Computed values

Within r2SCAN meta-GGA, cubic Sc₆Al₂CO (No. 225) is found to have a nearest neighbours (Sc–C) of 2.21 Å, a nearest neighbours (Sc–O) of 2.23 Å and a nearest neighbours (Sc–Al) of 3.14 Å.

Within r2SCAN meta-GGA, SnCO3 (Pnma) is found to have a nearest neighbours (C–O) of 1.24 Å and a nearest neighbours (Sn–O) of 2.33 Å.